{"compound": "am-InGaZnO4", "system": "metal with a share of the trapped electrons at an O vacancy holding one H (charge -1; with two electrons trapped on metals)", "method": "HSE06 on r²SCAN geometries", "remark": "such values missed their lab check; a learned potential made the glass; some sites may ionize in a larger cell; some sites include a lasting rearrangement of the glass; most sites are probably less stable than at charge +1", "⁶⁷Zn QCC magnitude (C_Q), avg. of 27 sites where the metal is Zn [MHz]": 22.3, "⁶⁷Zn NMR quadrupolar coupling magnitude abs(C_Q), lowest of 27 Zn sites [MHz]": 9.6, "largest absolute ⁶⁷Zn quadrupole coupling constant C_Q among 27 sites occupied by Zn [MHz]": 49.0, "1σ dispersion in the magnitude of C_Q (e²qQ/h) for ⁶⁷Zn over 27 zinc sites [MHz]": 10.1, "⁶⁷Zn quadrupole coupling constant magnitude C_Q averaged over the 5 sites where the ⁶⁷Zn bonds to 2 O and 1 H [MHz]": 28.7, "mean absolute value of C_Q(Zn-67) over the 15 sites bonded to 3 O [MHz]": 19.8}
{"compound": "a-InZnO (In:Zn = 1:3)", "system": "metal with a share of the trapped electrons at an O vacancy holding one H (charge -1; with two electrons trapped on metals)", "method": "r2SCAN", "remark": "such values missed their lab check; a learned potential made the glass; most sites may ionize in a larger cell; some sites aren't minima in HSE06; some sites include a lasting rearrangement of the glass; most sites are probably less stable than at charge +1", "⁶⁷Zn QCC magnitude (C_Q), avg. of 25 sites where the metal is Zn [MHz]": 26.9, "⁶⁷Zn NMR quadrupolar coupling magnitude abs(C_Q), lowest of 25 Zn sites [MHz]": 11.6, "largest absolute ⁶⁷Zn quadrupole coupling constant C_Q among 25 sites occupied by Zn [MHz]": 44.5, "1σ dispersion in the magnitude of C_Q (e²qQ/h) for ⁶⁷Zn over 25 zinc sites [MHz]": 10.5, "mean absolute value of C_Q(Zn-67) over the 7 sites bonded to 2 O [MHz]": 40.4, "⁶⁷Zn quadrupole coupling constant magnitude C_Q averaged over the 3 sites where the ⁶⁷Zn bonds to 2 O and 1 H [MHz]": 23.0}
{"compound": "a-InZnO (In:Zn = 1:5)", "system": "metal with a share of the trapped electrons at an O vacancy (charge 0)", "method": "LAK on r²SCAN geometries", "remark": "such values missed their lab check; a learned potential made the glass; some sites may ionize in a larger cell; some sites include a lasting rearrangement of the glass", "⁶⁷Zn QCC magnitude (C_Q), avg. of 29 sites where the metal is Zn [MHz]": 21.7, "⁶⁷Zn NMR quadrupolar coupling magnitude abs(C_Q), lowest of 29 Zn sites [MHz]": 9.7, "largest absolute ⁶⁷Zn quadrupole coupling constant C_Q among 29 sites occupied by Zn [MHz]": 55.7, "1σ dispersion in the magnitude of C_Q (e²qQ/h) for ⁶⁷Zn over 29 zinc sites [MHz]": 12.3, "mean absolute value of C_Q(Zn-67) over the 4 sites bonded to 2 O [MHz]": 42.9, "mean absolute value of C_Q(Zn-67) over the 25 sites bonded to 3 O [MHz]": 18.3}